DFT results

a-SiO₂ with a surface OH coverage of 4.1 per nm², reaction O-[C4H12NSi]* + HfCp(OMe)3 → O-Hf(C5H5)(OMe)2* + [C4H12NSi]OMe (HfCp(OMe)3 = (cyclopentadienyl)trimethoxohafnium) at a full inhibitor layer of bis(dimethylamino)dimethylsilane (bound by SiMe2(NMe2)2 + H* → SiC4H12N* + C2H7N; 2.1 per nm²), 1.45 nm² cell, gas at 10 Pa | transition-state theory on r²SCAN+rVV10 (remark: not checked against measurements; an unconfirmed saddle; one patch of a glass that a learned potential made; the slab has a lower form; with estimated vibrations) | log10 of the prefactor of the reaction from the adsorbed state in s⁻¹ (250 °C): 8.3 | log10 of the rate constant of the reaction from the adsorbed state in s⁻¹ (250 °C): -6.4
bare W(110), reaction [C4H12NSi]* + Zr(NMe2)4 → NMe2* + [C4H12NSi]Zr(NMe2)3* (Zr(NMe2)4 = tetrakis(dimethylamido)zirconium) at a full inhibitor layer of bis(dimethylamino)dimethylsilane (bound by SiMe2(NMe2)2 → SiC4H12N* + C2H6N*; 1.3 per nm²), 1.48 nm² cell, gas at 10 Pa | transition-state theory on r²SCAN+rVV10 (remark: not checked against measurements; from a constrained structure, not a true saddle; with estimated vibrations) | log10 of the prefactor of the reaction from the adsorbed state in s⁻¹ (250 °C): 8.0 | log10 of the rate constant of the reaction from the adsorbed state in s⁻¹ (250 °C): -18.7
clean Cu(111), reaction HfCp(NMe2)3 → C11H22HfN3* + H* (by C-H scission; HfCp(NMe2)3 = (cyclopentadienyl)tris(dimethylamido)hafnium) at a full inhibitor layer of aniline (bound by aniline → C6H6N* + ½ H2; 5.4 per nm²), 1.48 nm² cell, gas at 10 Pa | transition-state theory on r²SCAN+rVV10 (remark: not checked against measurements; a surface atom is drawn up, over an unknown barrier; from a constrained structure, not a true saddle; with estimated vibrations) | log10 of the prefactor of the reaction from the adsorbed state in s⁻¹ (250 °C): 12.7 | log10 of the rate constant of the reaction from the adsorbed state in s⁻¹ (250 °C): -17.9
a-Al₂O₃ with a surface OH coverage of 7.2 per nm², reaction O-H* + MoCl5 → O-MoCl4* + HCl at a full inhibitor layer of hexanethiol (bound by HexSH + OH* → C6H13S* + H2O; 4.5 per nm²), 1.11 nm² cell, gas at 10 Pa | transition-state theory on r²SCAN+rVV10 (remark: not checked against measurements; from a constrained structure, not a true saddle; one patch of a glass that a learned potential made; the slab has a lower form; with estimated vibrations) | log10 of the prefactor of the reaction from the adsorbed state in s⁻¹ (400 °C): 10.3 | log10 of the rate constant of the reaction from the adsorbed state in s⁻¹ (400 °C): -5.3
clean Mo(110), reaction Mo(PhEt)2 → C16H19Mo* + H* (by C-H scission; Mo(PhEt)2 = bis(ethylbenzene)molybdenum) at a full inhibitor layer of acetylacetone (enol) (bound by Hacac → C5H7O2* + ½ H2; 3.3 per nm²), 1.54 nm² cell, gas at 10 Pa | transition-state theory on r²SCAN+rVV10 (remark: not checked against measurements; with estimated vibrations) | log10 of the prefactor of the reaction from the adsorbed state in s⁻¹ (250 °C): 12.5 | log10 of the rate constant of the reaction from the adsorbed state in s⁻¹ (250 °C): -6.7
a-HfO₂ with a surface OH coverage of 6.7 per nm², reaction [C4H9N]H* + Hf(NMe2)4 → [C4H9N]Hf(NMe2)3* + HNMe2 (Hf(NMe2)4 = tetrakis(dimethylamido)hafnium) at a full inhibitor layer of butylamine (bound by BuNH2 + OH* → C4H10N* + H2O; 4.2 per nm²), 1.19 nm² cell, gas at 10 Pa | transition-state theory on r²SCAN+rVV10 (remark: not checked against measurements; one patch of a glass that a learned potential made; with estimated vibrations) | log10 of the prefactor of the reaction from the adsorbed state in s⁻¹ (250 °C): 7.5 | log10 of the rate constant of the reaction from the adsorbed state in s⁻¹ (250 °C): -15.0
a-Si₃N₄ with an areal density of 4.3 per nm² for NH₂ and 4.3 per nm² for NH, reaction NH2* + toluidine → C7H8N* + NH3 (toluidine = p-toluidine), 1.16 nm² cell, gas at 10 Pa | transition-state theory on r²SCAN+rVV10 (remark: this method missed its lab check on sticking probabilities; crowded by its periodic images; its edge-sharing tetrahedra may be unusually reactive; one patch of a glass that a learned potential made; the slab has a lower form; with estimated vibrations) | log10 of the prefactor of the reaction from the adsorbed state in s⁻¹ (250 °C): 12.0 | log10 of the rate constant of the reaction from the adsorbed state in s⁻¹ (250 °C): -5.5
clean Ru(0001), reaction HfCp(NMe2)3 → Hf(C5H5)(NMe2)2* + NMe2* (HfCp(NMe2)3 = (cyclopentadienyl)tris(dimethylamido)hafnium) at a full inhibitor layer of ethanethiol (bound by EtSH → C2H5S* + ½ H2; 6.3 per nm²), 1.57 nm² cell, gas at 10 Pa | transition-state theory on r²SCAN+rVV10 (remark: not checked against measurements; from a constrained structure, not a true saddle; with estimated vibrations) | log10 of the prefactor of the reaction from the adsorbed state in s⁻¹ (250 °C): 8.4 | log10 of the rate constant of the reaction from the adsorbed state in s⁻¹ (250 °C): -47.1